Computed values

crystal  space group  system  theory  remark  result
antifluorite diiridium phosphide  -  monocrystalline with (110) top facet, current flow in the plane of that facet and normal to [1-10], zero surface specularity  r²SCAN + a Boltzmann size-effect model  not checked against measurements; its bulk resistivity comes from a calculation that missed its lab check; the lattice has imaginary phonons at 295 K in one or more functionals  thin-film resistivity at 295 K and 5 nm thickness 9.93 μΩ cm; thin-film resistivity at 295 K and 10 nm thickness 7.13 μΩ cm; thin-film resistivity at 295 K and 20 nm thickness 5.51 μΩ cm
Si(100)-(2×1), with one H on each dimer atom  -  reaction Si-H* + Hf(NEtMe)4 → Si-NEtMe* + HfH(NEtMe)3 (ligand's swap with surface hydrogen), 1.18 nm² cell  r²SCAN+rVV10  crowded by its periodic images  zero-point vibrational energy (ZPVE) correction to the barrier height, measured from the adsorbed state -0.02 eV; ZPE contribution to the saddle-point energy relative to the separated reactants -0.02 eV
on Ir(111), the step Ir(cyclo-CH2CHCHCHCHCH)(a) → Ir(a) + cyclo-CH2CHCHCHCHCH(a)  -  -  optB88-vdW//rev-vdW-DF2  the same calculation in rev-vdW-DF2 missed its lab check  activation energy (Ea) relative to the adsorbed reactant state 0.78 eV
β-Ga2O3  C2/m  interstitial O next to interstitial O, charge -1, spin 1/2, about Ci symmetry, nucleus: Ga with 5 O at 1.84 to 1.98 Å, 1.97 Å from the atom with the most spin, mean of 2 alike  HSE  this charge is never the stable one; the isotropic part lacks core polarization  isotropic hyperfine parameter a(⁶⁹Ga) -33.6 MHz; axial hyperfine coupling constant b of ⁶⁹Ga (with A∥ = a + 2b) -0.67 MHz
corundum (aluminum oxide)  -  C_O, charge-state-specific ground-state geometry  DD-r²SCAN  not checked against measurements  acceptor ionization energy (-1/0) 4.95 eV; pressure coefficient of ε(0/-1) − EV 9 meV/GPa; pressure dependence of the (0/-1) level depth below EC, d(EC − ET)/dP 41 meV/GPa
Cp-covered Co/Si-terminated CoSi(100)  -  periodic surface cell of 1.56 square nanometres  rev-vdW-DF2  -  Φ(θ = 2.6 nm⁻²) 4.29 eV; mean Bader partial charge summed over each adsorbate, at 2.6 adsorbates per square nanometer -0.63 e; Φ(θ = 3.8 nm⁻²) 4.37 eV; mean Bader partial charge summed over each adsorbate, at 3.8 adsorbates per square nanometer -0.55 e; Φ(θ = 4.5 nm⁻²) 4.34 eV; mean Bader partial charge summed over each adsorbate, at 4.5 adsorbates per square nanometer -0.55 e
clean amorphous InGaZnO4 surface  -  surface O atom (bonded to Ga and In, and to Al of the adsorbate; 0.3 Å below the adsorbate-free surface's top heavy atom) beside intact adsorbed AlCl3, adsorbed at a surface density of 0.86 × 10¹⁴ per cm²  HSE06 ΔSCF on r²SCAN+rVV10 geometries  its lab check passed, but had no case like this; one small patch, and a learned potential made the glass  O 1s XPS peak position on a binding-energy scale zeroed at the adsorbate-free surface's vacuum level and calibrated with one measured line 536.57 eV; O 1s CLS relative to the substrate component 0.53 eV
amorphous In-Ga-O with In:Ga = 1:1  -  O atom (of a hydroxyl; neighbours In at 2.13 Å (which has 5 O), In at 2.26 Å (6 O), In at 2.56 Å (6 O); H at 0.979 Å; 0.98 Å from the defect) at interstitial H (charge -1; as a hydroxyl; nearest metals In at 2.7 Å, In at 2.7 Å, Ga at 2.9 Å, In at 3.0 Å and In at 3.0 Å)  r²SCAN ΔSCF  a learned potential made the glass; metals trap two of the electrons, and in HSE06 such forms are almost never as stable as charge +1; without the cell's charged background, about 0.2 eV higher per unit of positive charge  EB(O 1s) − ⟨EB(O 1s, defect-free film)⟩ 1.05 eV
cyclo[C(CH(CH)(CH2))CCHC(CH3)(O)CCH](ads) on Ru(10-15)  -  -  optB88-vdW//rev-vdW-DF2  the same calculation in rev-vdW-DF2 missed its lab check  formation energy taking CH4(g), H2O(g) and H2(g) as reference states 8.94 eV
uncovered Cu(111) compared with a SiOCH surrogate, methylated amorphous SiO2 carrying 2.8 Si-bound CH3 and 1.4 OH per nm²  -  initial uptake of RuO4 after the inhibitor benzenethiol (100 Pa; a layer with a one-molecule gap in each cell wherever it stays), p_precursor = 10 Pa  transition-state theory on optB88-vdW//r²SCAN+rVV10 (no better than guessing on published processes)  r2SCAN+rVV10 missed its lab check on sticking probabilities; first steps on ideal surfaces, not a film's selectivity; one patch of a glass that a learned potential made; the slab may have a lower form; this approach missed its lab check on selectivity; uptake on Cu(111) is rough; uptake on SiOCH may be too low  log10 uptake rate on Cu(111) minus log10 uptake rate on SiOCH at 150 °C 6.4; log10 uptake rate on Cu(111) minus log10 uptake rate on SiOCH at 250 °C 5.3
4H-silicon carbide  P63mc, #186  nearest-neighbor Cl_C–V_C pair, 4H polytype, charge +2, spin 1/2, on the quasi-cubic site of C and the quasi-cubic site of C, about C1 symmetry, nucleus: C with 4 Si at 1.88 to 2.01 Å, 4.62 Å from the atom with the most spin  PBEsol on HSE06 geometries  -  carbon-13 contact hyperfine coupling 38.3 MHz; b(¹³C) (where A∥ = a + 2b) 5.12 MHz; net spin within the atom's Voronoi cell 0.054 electrons
m-zirconium dioxide  -  Te_O, O site in a shell of 3 Zr, mean radius 2.09 Å, charge states +1 and 0 with net moments of 1 μB and 0 μB respectively  HSE  it has rearranged away from the named sites; one charge is never the lowest (negative U); the host also self-traps holes; from an extrapolated curve; such barriers missed their lab check, and real ones can be far lower  classical thermal barrier for hole capture from the 1D configuration-coordinate model, starting charge state 0 1.10 eV
amorphous InGaZnO_x (In/Ga/Zn molar ratio 5/1/3)  -  In atom (bonded to 5 O; 3.34 Å from the defect) at an O vacancy (charge +2; the missing O was bonded to 3 In and 1 Zn; nearest metals Zn at 2.1 Å, In at 2.5 Å, In at 2.8 Å, In at 2.9 Å and Zn at 3.2 Å)  r²SCAN  such values missed their lab check, which had only other elements; a learned potential made the glass; includes a lasting rearrangement of the glass  nuclear quadrupole interaction constant C_Q(¹¹⁵In) 55 MHz; quadrupolar asymmetry parameter ηQ 0.49
adsorbate-free Mo(110)  -  C atom (in C6H16NSi; bonded to H, N and 2 C; one of 2 alike) of reacted SiH3(NiPr2) (split into C6H16NSi (on Mo) and H (on Mo)), adsorbed at a surface density of 0.89 × 10¹⁴ per cm²  r²SCAN ΔSCF on r²SCAN+rVV10 geometries  not checked against measurements; other products may be lower  initial-state part of the C 1s shift (relative to C bonded to H, N and 2 C in gaseous SiH3(NiPr2), after adding the adsorbate-free surface's work function) 0.84 eV
amorphous InGaZnO_x (In/Ga/Zn molar ratio 2/2/1)  -  O atom (bonded to 1 In and 2 Ga; 3.23 Å from the defect) at interstitial H (charge -1; as a hydroxyl; nearest metals Ga at 2.7 Å, Zn at 2.7 Å, In at 2.9 Å, In at 2.9 Å and In at 3.1 Å)  LAK on r²SCAN geometries  such values missed their lab check; a learned potential made the glass; metals trap two of the electrons, and in HSE06 such forms are almost never as stable as charge +1  ¹⁷O C_Q 5.11 MHz
surface Pd vacancy on Pd-terminated Pd2Si(10-11) (Fe2P structure)  -  without reconstruction, thermodynamically most stable termination  GGA-PBEsol  not checked against measurements; the crystal distorts easily, so it may depend on the cell  effective formation energy with chemical potentials set by the stoichiometric bulk crystal at 300 °C 0.33 eV